Computed values

HSE06+SOC gives MoCu2Te4 (#121) an intrinsic electrical conductivity in the a direction divided by the relaxation time at 600 K of 0.0078 ×10¹⁸ per Ω m s, an intrinsic electrical conductivity in the a direction divided by the relaxation time at 900 K of 0.16 ×10¹⁸ per Ω m s, a c-axis electrical conductivity per relaxation time σ/τ of the undoped material at 600 K of 0.0042 ×10¹⁸ per Ω m s and a c-axis electrical conductivity per relaxation time σ/τ of the undoped material at 900 K of 0.073 ×10¹⁸ per Ω m s. r2SCAN with HSE06 band edges predicts that the v(Hf) defect in ordered Hf0.25Zr0.75O2 (#121) (in the growth that favours it most) has a ΔEf(q = +1) with the Fermi energy at the VBM of 3.71 eV and a ΔEf(q = -4) with the Fermi energy at the VBM of 13.09 eV. r2SCAN with HSE06 band edges gives the Pb(Bi) defect in BiBa2SbO6 (#12) (in the growth that favours it most) a midgap formation energy of -0.42 eV. r2SCAN meta-GGA predicts that the 193Ir Mössbauer spectrum of Cu2IrY8 (#12) has an iridium quadrupole splitting Δ of 1.78 mm/s, an electric field gradient Vzz at Ir of 11.1 ×10²¹ V/m² and an iridium electric field gradient (EFG) asymmetry parameter of 0.49. r2SCAN+SOC predicts that Mn2Ca2N3 (#12) has a μ_orb of Mn (spins ∥ [0.42 0 1]) of -0.010 μB and a μ_orb of Mn (spins ∥ b) of 0.000 μB. r2SCAN+SOC gives Al3CuCo2 (#123) a Co orbital moment for magnetization along the a axis of 0.027 μB and an orbital contribution to the Co magnetic moment with spins oriented along the c axis of 0.026 μB. r2SCAN meta-GGA predicts that InBa4Ge (#2) has a magnitude of the Ge quadrupole coupling constant of 55.3 MHz and a highest NQR transition frequency for Ge of 9.15 MHz. r2SCAN+U predicts that Fe3(AsO4)2(O2)4 (P-1) has a B/G of 1.61, a longitudinal elastic wave velocity (vl) of 4.52 km s⁻¹, a transverse acoustic velocity of 2.64 km s⁻¹, an average speed of sound of 2.92 km s⁻¹, a T_Debye of 377 K and a κL,min of 1.0 W/mK. r2SCAN meta-GGA predicts that GaAuNi (#12) has a magnitude of the Au quadrupole coupling constant of 240 MHz and a highest NQR transition frequency for Au of 122 MHz. r2SCAN+SOC gives Co2FeTi3 (#123) a MAE per unit volume of -0.035 MJ/m³ and a MCA energy of -0.0058 meV per magnetic atom. r2SCAN+rVV10 predicts that NpPaK2Te4 (#10) has an energy above the convex hull of 12 meV atom⁻¹. r2SCAN+U+rVV10 predicts that Hg2V3Br8 (C2/m) has an electric field gradient Vzz at Hg of 3.92 ×10²¹ V/m², a mercury electric field gradient (EFG) asymmetry parameter of 0.31, a magnitude of the Hg quadrupole coupling constant of 36.6 MHz and a highest NQR transition frequency for Hg of 18.6 MHz. r2SCAN with HSE06 band edges gives antisite vanadium on the magnesium sublattice in β-V2Mg2O7 (site 2i at 0.07 0.29 0.58) (remark: further charges may be stable) a zero-phonon transition energy for hole capture by the q = +1 defect of 2.61 eV, an E_rel (h⁺ capture at q = +1) of 0.66 eV, an avg. phonon energy (h⁺ capture at q = +1) of 78 meV, a PL peak position for radiative hole capture by the +1 charge state of 1.95 eV and a luminescence band width at 300 K for capture of a hole by the defect with charge +1 of 0.56 eV. r2SCAN with HSE06 band edges predicts that a vanadium-on-technetium substitution in scheelite-type TcKO4 (in the growth that favours it most) has a ΔEf(q = +1) with the Fermi energy at the VBM of 0.46 eV, a ΔEf(q = 0) with the Fermi energy at the VBM of 2.80 eV, a ΔEf(q = -1) with the Fermi energy at the VBM of 5.90 eV and a ΔEf(q = -2) with the Fermi energy at the VBM of 10.52 eV. r2SCAN+rVV10 with HSE06 band edges gives Ama2 Sr2SnS4(100) on Fm-3m PbSe(110) (remark: this method missed its lab check) a conduction band lineup (Sr2SnS4 measured from PbSe) of 1.54 eV. HSE06 hybrid DFT gives the Sn(As) defect in LaAs2 (#14) (site 4e at 0.28 0.62 0.45) a (0/-) acceptor level above the valence band of 0.15 eV and a (0/-) acceptor level below the conduction band of 0.25 eV. r2SCAN+rVV10 predicts that AuBiCaSe3 (#11) has an electric field gradient Vzz at Au of 32.1 ×10²¹ V/m², a gold electric field gradient (EFG) asymmetry parameter of 0.25, a magnitude of the Au quadrupole coupling constant of 424 MHz and a highest NQR transition frequency for Au of 214 MHz. r2SCAN meta-GGA predicts that the 193Ir Mössbauer spectrum of Ca8Mg2Ir (C2/m) has an iridium quadrupole splitting Δ of -2.85 mm/s, an electric field gradient Vzz at Ir of -18.4 ×10²¹ V/m² and an iridium electric field gradient (EFG) asymmetry parameter of 0.11. r2SCAN+rVV10 gives the 197Au Mössbauer spectrum of AuBiS2 (#13) a gold quadrupole splitting Δ of -5.24 mm/s, an electric field gradient Vzz at Au of -49.1 ×10²¹ V/m² and a gold electric field gradient (EFG) asymmetry parameter of 0.19. r2SCAN meta-GGA predicts that VMnRuZn (F-43m) has a universal anisotropic index of 3.7. r2SCAN+rVV10 with HSE06 band edges predicts that a monoclinic PbTi3O7(100)/monoclinic Bi2In4S9(001) junction (remark: this method missed its lab check) has a conduction band lineup (PbTi3O7 measured from Bi2In4S9) of 0.25 eV. r2SCAN with HSE06 band edges gives the Al(Si) defect in 9R-BaSiO3 (site 6c at 0 0 0.38, in the growth that favours it most) (remark: further charges may be stable; Its formation energy is below zero at every Fermi level, so either the crystal takes up this defect in bulk, or a competing phase that would limit it isn't listed) a ΔEf(q = 0) with the Fermi energy at the VBM of -0.28 eV and a ΔEf(q = -1) with the Fermi energy at the VBM of 0.71 eV. r2SCAN+SOC gives Ni2Rh (C2/c) a μ_orb of Rh (spins ∥ [1 0 0.14]) of 0.058 μB and a μ_orb of Rh (spins ∥ b) of 0.059 μB. r2SCAN+SOC predicts that CuIrRhBa (#160) has an Ir orbital moment for magnetization along the a axis of 0.204 μB. r2SCAN meta-GGA predicts that the 197Au Mössbauer spectrum of Ba8Au3Si43 (R32) has a gold quadrupole splitting Δ of 0.24 mm/s, an electric field gradient Vzz at Au of 2.29 ×10²¹ V/m² and a gold electric field gradient (EFG) asymmetry parameter of 0.16. r2SCAN meta-GGA gives the 193Ir Mössbauer spectrum of La2RhIr (Amm2) an iridium quadrupole splitting Δ of 2.82 mm/s, an electric field gradient Vzz at Ir of 18.1 ×10²¹ V/m² and an iridium electric field gradient (EFG) asymmetry parameter of 0.27. r2SCAN+U predicts that CrNb3P6O24 (#146) (at 300 K) has a phonon frequency at 50% of cumulative κ_lat (grain size 100 nm) of 89 cm⁻¹ and a phonon frequency at 90% of cumulative κ_lat (grain size 100 nm) of 271 cm⁻¹. r2SCAN+SOC predicts that negative charge carriers (e⁻) in Ge3TeSe2 (#11) (remark: The undoped crystal's own electrons and holes change the coefficient by 10 μV/K or more up to 10¹⁸ per cm³ at 300 K, up to 10¹⁹ at 600 K and up to 10²⁰ at 900 K, and the second set's often at heavier doping and lower temperature too. Those values hang on the gap, and on giving electrons and holes the same relaxation time. r2SCAN usually makes a gap too narrow. HSE06 gives these bands a gap of 0.42 eV) has a (PF/τ)_max (300 K) of 19 ×10¹⁰ W/(m K² s), a (PF/τ)_max (600 K) of 48 ×10¹⁰ W/(m K² s) and a (PF/τ)_max (900 K) of 74 ×10¹⁰ W/(m K² s). r2SCAN meta-GGA gives RhCuF6 (#148) (at 300 K) a heat-carrier mean free path (median) of 27 nm, a median phonon group velocity (heat-carrying modes) of 3.2 km s⁻¹ and a median lifetime of heat-carrying phonons of 8.1 ps. r2SCAN meta-GGA gives ZrTiNb (I212121) a formation energy per atom of 0.10 eV atom⁻¹. r2SCAN+rVV10 gives cubic PrMg2(111)/cubic ZrB12(111) (remark: the work of separation and contact potential missed their lab checks) a contact potential difference V_CPD of -1.54 eV. r2SCAN meta-GGA gives Ga5Zn3Sr2 (#115) an elastic modulus c44 of 21.0 GPa.